Crystal; Case; Functional; Remark; Result
bare TiN(100); reaction Ru(dmbd)(CO)3 → Ru(dmbd)(CO)2* + CO* (Ru(dmbd)(CO)3 = tricarbonyl(2,3-dimethylbutadiene)ruthenium), 1.16 nm² cell; r²SCAN+rVV10; -; "Bader charge of the reacting Ti atom at the transition state 1.85 e; Bader charge of the reacting N atom at the transition state -1.71 e; Bader charge of the reacting Ru atom at the transition state 0.73 e; Bader charge of the reacting C atom at the transition state 0.62 e"
bare TiSi2 (C54) (001); "reaction Hf(OiPr)4 → C12H27HfO4* + H* (by C-H scission; Hf(OiPr)4 = tetraisopropoxohafnium), 1.57 nm² surface unit cell"; r²SCAN+rVV10; the slab has a lower form; "Bader charge of the reacting Ti atom at the transition state 1.39 e; Bader charge of the reacting C atom at the transition state -0.34 e; Bader charge of the reacting H atom at the transition state -0.27 e"
clean (001) surface of anatase TiO2; etch step CHF3(g) → CF2 (near the surface, with no covalent bond to it) + F (on 1 Ti) + H (on 1 O) (CHF3 breaking its C-F bond), surface unit cell of 1.28 nm²; r²SCAN+rVV10; the saddle covers only a later part of the step; "Bader charge of the reacting Ti atom at the transition state 2.33 e; Bader charge of the reacting O atom at the transition state -1.07 e; Bader charge of the reacting C atom at the transition state 1.46 e; Bader charge of the reacting F atom at the transition state -0.65 e"
clean TiC (100) facet; "reaction SiMe3(NMe2) → C5H14NSi* + H* (by C-H scission; SiMe3(NMe2) = (dimethylamino)trimethylsilane), 1.21 nm² surface unit cell"; r²SCAN+rVV10; -; "Bader charge of the reacting Ti atom at the transition state 1.81 e; Bader charge of the reacting H atom at the transition state 0.18 e"